Calculated properties

near-interfacial C DB (three back bonds to Si) with added F in a stack of SiO2 on (11-20)-face 4H-SiC, distance 0.9 Å from interface 2 into 4H-SiC by HSE06 hybrid DFT (remark: one site in one model; the site was built around H, so may be tight; a lower structure may be missing; the passivant doesn't stay bonded at the defect; the defect moves or rebonds away from this site; its rebonding leaves an atom further out short of a bond; its depth differs with its charge; not checked against measurements) → E_bind(F) w.r.t. F_i 5.7 Å into 4H-SiC, positive if bound, EF at CBM(4H-SiC) 2.31 eV